Simulation summary

According to transition-state theory on optB88-vdW//r2SCAN+rVV10, the reaction SiH4 → SiH3* + H* on clean Cu(111) (lateral cell area 0.88 nm², under 10 Pa of gas) (remark: r2SCAN+rVV10 missed its lab check on sticking probabilities; the saddle may be that of another motion) has a base-10 logarithm of the unimolecular rate constant from the adsorbed state in s⁻¹ at 250 °C of 13.0, a log10 of the backward rate constant (s⁻¹) at 250 °C of 8.2 and a log10 of the reaction probability per impingement at T = 250 °C of -2.0.
According to transition-state theory on optB88-vdW//r2SCAN+rVV10, the reaction [C2H5O]* + Ru(tmm)(CO)3 → [C2H5O]Ru(tmm)(CO)2* + CO (Ru(tmm)(CO)3 = tricarbonyl(trimethylenemethane)ruthenium) at a full inhibitor layer of ethanol (bound by EtOH → C2H5O* + ½ H2; 6.7 per nm²) on clean W(110) (lateral cell area 1.48 nm², under 10 Pa of gas) (remark: not checked against measurements; from a constrained structure, not a true saddle; with estimated vibrations) has a base-10 logarithm of the unimolecular rate constant from the adsorbed state in s⁻¹ at 250 °C of -40.3.